Calculated properties

compound & system & method & remark & highest zone-center phonon [cm-1] \\
\hline
zeta′-SnAu5 & at 5 GPa & HSE06 & without LO-TO splitting & 145 \\